Simulation summary

Crystal; System; Method; Remark; Result
the reaction SiCl3CH3* → CH3* + SiCl3* on Si/Ti-terminated Ti5Si3(0001); -; harmonic transition-state theory on RPBE//rev-vdW-DF2; "the program warned about an electronic state; only an estimate, as no saddle converged"; "log10 of the backward rate constant in s⁻¹ (300 °C, per site at unit coverages) -6.4; log10 of the reaction probability per collision from the gas (300 °C) -8.5"
amorphous In-Zn-O with In:Zn = 1:3; "In atom (with a share of the trapped electrons; neighbours O at 2.16, 2.19 and 2.40 Å; H at 2.00 Å; nearest metal In at 2.84 Å; 1.63 Å from the defect) at an O vacancy holding one H (charge -1; as H on metal; the missing O was bonded to 3 In and 1 Zn; nearest metals In at 1.6 Å, In at 2.0 Å, Zn at 2.3 Å, In at 2.7 Å and In at 3.6 Å)"; r2SCAN; "such values missed their lab check, which had only other elements; a learned potential made the glass; it may ionize in a larger cell; metals trap two of the electrons, and in HSE06 such forms are almost never as stable as charge +1"; "quadrupole coupling C_Q of ¹¹⁵In -274 MHz; field-gradient asymmetry η 0.89"